Simulation summary

crystal	space group	method	remark	E_form [eV atom⁻¹]
ordered Hg₀.₂₅Mg₀.₇₅Se₀.₂₅Te₀.₇₅	P3m1	DFT (PBEsol)	-	-0.73
Cs1 O2 P1 S1	Immm	PBEsol+D3(BJ)	doubtful: it relaxed to a cell whose proportions differ from the given one's by over 8%	-1.73
As1 Bi1 Se1 Te2	P2/m	DFT-LDA	-	-0.14
Au1 Ga1 Te2	I4̄2d	vdW-DF2	-	-0.24